First-principles data

Task: estimate the DFT (r2SCAN) result for a Pd dopant on an Al site in Al₇BN₈ [Cm] (chemically ordered alloy, 4b site, 4 N neighbors, mean bond length 1.90 Å) (remark: this charge state isn't settled).
Answer: distance from the Pd atom to its nearest neighbour, N (charge -1) 2.10 Å and displacement of the Pd atom from the lattice site (charge -1) 0.32 Å

Q: What does DFT (r2SCAN) give for interstitial Pd in wurtzite InN [P63mc] (remark: this charge state isn't settled)?
A: The distance from the Pd atom to its nearest neighbour, N (charge +2) is 2.27 Å.

Task: estimate the DFT (r2SCAN) result for a Pd dopant on a Ga site in GaAl₇N₈ [Cm] (alloy with an ordered atomic arrangement).
Answer: distance from the Pd atom to its nearest neighbour, N (charge -1) 2.15 Å, displacement of the Pd atom from the lattice site (charge -1) 0.08 Å, distance from the Pd atom to its nearest neighbour, N (charge -2) 2.15 Å, displacement of the Pd atom from the lattice site (charge -2) 0.32 Å, distance from the Pd atom to its nearest neighbour, N (charge -3) 2.17 Å and displacement of the Pd atom from the lattice site (charge -3) 0.40 Å

Q: What does DD-RSH-CAM give for the Pd interstitial in anosovite-type Ta₃N₅?
A: The distance from the Pd atom to its nearest neighbour, N (charge +2) is 2.09 Å, the distance from the Pd atom to its nearest neighbour, N (charge +1) is 2.14 Å and the distance from the Pd atom to its nearest neighbour, N (charge 0) is 2.13 Å.